Simulation summary

[r2SCAN+rVV10] MgZnSe2 [P-4m2], palladium on the zinc site, atomically ordered alloy: dNN(Pd–Se) at q = -2 = 2.45 Å, Pd off-site displacement, q = -2 = 1.03 Å